{"formula": "interstitial H near the interface of Al2O3 on As-terminated GaAs(001)", "case": "3.5 Å into the amorphous Al2O3 from interface 2, the lower As-terminated (001) face of GaAs against Al2O3, bonded to 1 O at charge +1, bonded to 1 Al at charge -1", "xc": "HSE06", "remark": "one site in one model", "spin-only total magnetic moment of the supercell, charge state +1 [Bohr magnetons]": 0.00, "shortest bond length of the H atom, to O, charge state +1 [Å]": 0.964, "intrinsic atomic orbital (IAO) partial charge of H in charge state +1 [e]": 0.41}
{"formula": "substitutional lanthanum on the silicon site in the vicinity of the polar-face 4H-SiC/SiO2 interface", "case": "0.9 Å into the 4H-SiC from interface 2, the C face, (000-1), of 4H-SiC against SiO2, at a site bonded to 4 C", "xc": "HSE06", "remark": "one site in one model", "spin-only total magnetic moment of the supercell, charge state 0 [Bohr magnetons]": 1, "shortest bond length of the La atom, to C, charge state 0 [Å]": 2.334, "intrinsic atomic orbital (IAO) partial charge of La in charge state 0 [e]": 0.71, "maximum Hirshfeld spin moment on a single atom (C), charge state 0 [Bohr magnetons]": 0.43}
{"formula": "interstitial H near the HfO2/Ge(001) interface", "case": "0.1 Å into the Ge from interface 2, the lower (001) face of Ge against HfO2, bonded to 1 O at charge +1, bonded to 1 O at charge -1", "xc": "HSE06", "remark": "one site in one model; the H stays a proton, with its electrons on the stack's own atoms", "spin-only total magnetic moment of the supercell, charge state 0 [Bohr magnetons]": 1, "shortest bond length of the H atom, to O, charge state 0 [Å]": 0.968, "intrinsic atomic orbital (IAO) partial charge of H in charge state 0 [e]": 0.38, "maximum Hirshfeld spin moment on a single atom (Ge), charge state 0 [Bohr magnetons]": 0.19}
{"formula": "interstitial O near the interface of amorphous HfO2 on amorphous In3GaZn2O8", "case": "5.4 Å into the amorphous In3GaZn2O8 from interface 2, bonded to 2 O at charge +2, bonded to 2 In + 1 Zn at charge -2", "xc": "HSE06", "remark": "one site in one model; the defect moves or rebonds away from this site; its depth differs with its charge", "spin-only total magnetic moment of the supercell, charge state -2 [Bohr magnetons]": 0.00, "shortest bond length of the O atom, to Zn, charge state -2 [Å]": 1.993, "intrinsic atomic orbital (IAO) partial charge of O in charge state -2 [e]": -0.98}
{"formula": "Ga dangling bond (backed by three As) with Si in place of the Ga near the interface of Al2O3 on In0.5Ga0.5As(110)", "case": "1.1 Å into the In0.5Ga0.5As from interface 1, the upper (110) face of In0.5Ga0.5As against Al2O3", "xc": "HSE06", "remark": "one site in one model", "spin-only total magnetic moment of the supercell, charge state +2 [Bohr magnetons]": 0.00, "shortest bond length of the Si atom, to As, charge state +2 [Å]": 2.274, "intrinsic atomic orbital (IAO) partial charge of Si in charge state +2 [e]": 0.41}
{"formula": "interstitially incorporated O close to where the Al2O3 film meets the 4H-SiC(0001) substrate", "case": "4.6 Å into the amorphous Al2O3 from interface 2, the C face, (000-1), of 4H-SiC against Al2O3, bonded to 3 Al at charge -2", "xc": "HSE06", "remark": "one site in one model", "spin-only total magnetic moment of the supercell, charge state -2 [Bohr magnetons]": 0.00, "shortest bond length of the O atom, to Al, charge state -2 [Å]": 1.796, "intrinsic atomic orbital (IAO) partial charge of O in charge state -2 [e]": -0.92}
{"formula": "V_O near the Al2O3/Ge(001) interface", "case": "0.4 Å into the amorphous Al2O3 from interface 1, the upper (001) face of Ge against Al2O3, at a site bonded to 1 Al + 2 Ge", "xc": "HSE06", "remark": "one site in one model", "spin-only total magnetic moment of the supercell, charge state 0 [Bohr magnetons]": 0.00, "shortest Ge-Ge distance across the vacancy in charge state 0 [Å]": 2.61}
{"formula": "(V_O + H) near the interface of GaN(0001) with overlying Al2O3", "case": "2.7 Å into the amorphous Al2O3 from interface 1, the Ga face, (0001), of GaN against Al2O3", "xc": "HSE06", "remark": "one site in one model", "spin-only total magnetic moment of the supercell, charge state 0 [Bohr magnetons]": 1, "shortest bond length of the H atom, to Al, charge state 0 [Å]": 1.692, "intrinsic atomic orbital (IAO) partial charge of H in charge state 0 [e]": -0.24, "maximum Hirshfeld spin moment on a single atom (Al), charge state 0 [Bohr magnetons]": 0.42}
{"formula": "one H2O molecule on free-standing graphene with a trivacancy", "case": "in its physisorption well", "xc": "RPBE-D3(0) on r2SCAN+rVV10 geometries", "remark": "the molecule can also react with the sheet", "total magnetization [Bohr magnetons]": 1}
{"formula": "an O vacancy with added 2 H near the interface of SiO2 on the polar faces of GaN", "case": "0.7 Å into the amorphous SiO2 from interface 1, the Ga face, (0001), of GaN against SiO2", "xc": "HSE06", "remark": "one site in one model; the passivant doesn't stay bonded at the defect", "spin-only total magnetic moment of the supercell, charge state +3 [Bohr magnetons]": 1, "maximum Hirshfeld spin moment on a single atom (Ga), charge state +3 [Bohr magnetons]": 0.50}
{"formula": "Ga substituting for Si near the Si3N4/GaN interfaces on both polar faces", "case": "1.7 Å into the amorphous Si3N4 from interface 1, the Ga face, (0001), of GaN against Si3N4, at a site bonded to 4 N", "xc": "HSE06", "remark": "one site in one model", "spin-only total magnetic moment of the supercell, charge state 0 [Bohr magnetons]": 1, "shortest bond length of the Ga atom, to N, charge state 0 [Å]": 1.871, "intrinsic atomic orbital (IAO) partial charge of Ga in charge state 0 [e]": 0.88, "maximum Hirshfeld spin moment on a single atom (N), charge state 0 [Bohr magnetons]": 0.58}
{"formula": "near-interfacial H_i defect in a heterostructure of a-Al2O3 on bixbyite In2O3(001)", "case": "2.6 Å into the bixbyite In2O3 from interface 2, bonded to 1 O at charge +1, bonded to 1 In at charge -1", "xc": "HSE06", "remark": "one site in one model", "spin-only total magnetic moment of the supercell, charge state +1 [Bohr magnetons]": 0.00, "shortest bond length of the H atom, to O, charge state +1 [Å]": 0.974, "intrinsic atomic orbital (IAO) partial charge of H in charge state +1 [e]": 0.38}
{"formula": "interstitial C near the a-HfO2/a-InGaZn4O7 interface", "case": "0.4 Å into the amorphous HfO2 from interface 2, bonded to 3 O at charge +4, bonded to 2 O + 1 Zn at charge +2", "xc": "HSE06", "remark": "one site in one model; its depth differs with its charge", "spin-only total magnetic moment of the supercell, charge state +4 [Bohr magnetons]": 0.00, "shortest bond length of the C atom, to O, charge state +4 [Å]": 1.232, "intrinsic atomic orbital (IAO) partial charge of C in charge state +4 [e]": 0.75}
{"formula": "Ga vacancy near the Si3N4 interface on both polar faces of Al0.25Ga0.75N", "case": "5.8 Å into the Al0.25Ga0.75N from interface 1, the metal face, (0001), of Al0.25Ga0.75N against Si3N4, at a site bonded to 4 N", "xc": "HSE06", "remark": "one site in one model; the defect moves or rebonds away from this site", "spin-only total magnetic moment of the supercell, charge state +1 [Bohr magnetons]": 0.00, "shortest N-N distance across the vacancy in charge state +1 [Å]": 1.28}
{"formula": "Zn replacing Al near the interface of an amorphous Al2O3 layer on amorphous In3GaZn2O8", "case": "2.3 Å into the amorphous Al2O3 from interface 2, at a site bonded to 4 O", "xc": "HSE06", "remark": "one site in one model", "spin-only total magnetic moment of the supercell, charge state -1 [Bohr magnetons]": 0.00, "shortest bond length of the Zn atom, to O, charge state -1 [Å]": 1.876, "intrinsic atomic orbital (IAO) partial charge of Zn in charge state -1 [e]": 1.55}
{"formula": "one B atom on free-standing pristine monolayer 1H-WSe2", "case": "at the transition state for passing through", "xc": "RPBE-D3(0) on r2SCAN+rVV10 geometries", "remark": "bonds of the sheet break open; the top is no saddle, but the path's highest minimum", "total magnetization [Bohr magnetons]": 1}